Simulation summary

## amorphous Al2O3 with 7.2 OH per nm², reaction O-H* + InMe3 → O-InMe2* + CH4 (InMe3 = trimethylindium), 1.11 nm² cell, gas at 10 Pa
transition-state theory on rev-vdW-DF2//r2SCAN+rVV10 results
remark: this method missed its lab check on sticking probabilities; includes a surface proton's move; one patch of a glass that a learned potential made; the slab has a lower form; with estimated vibrations
Arrhenius activation energy of the reaction from the adsorbed state (250 °C): 0.23 eV
log10 of the rate constant of the reaction from the adsorbed state in s⁻¹ (250 °C): 10.8

## amorphous SiO2 with 4.1 OH per nm², reaction O-H* + MoO2Br2 → O-MoO2Br* + HBr at a full inhibitor layer of (dimethylamino)trimethylsilane (bound by SiMe3(NMe2) + H* → SiC3H9* + C2H7N; 2.8 per nm²), less one molecule per cell,, 1.45 nm² cell, gas at 10 Pa
transition-state theory on rev-vdW-DF2//r2SCAN+rVV10 results
remark: not checked against measurements; one patch of a glass that a learned potential made; the slab has a lower form; with estimated vibrations
Arrhenius activation energy of the reaction from the adsorbed state (400 °C): 0.72 eV
log10 of the rate constant of the reaction from the adsorbed state in s⁻¹ (400 °C): 7.3
log10 of the reverse rate constant in s⁻¹ (400 °C): 9.0
Arrhenius activation energy of desorption of the gaseous product (400 °C): 0.23 eV
log10 of the rate constant of desorption of the gaseous product in s⁻¹ (400 °C): 13.0
log10 of the reaction probability per collision (400 °C): -7.2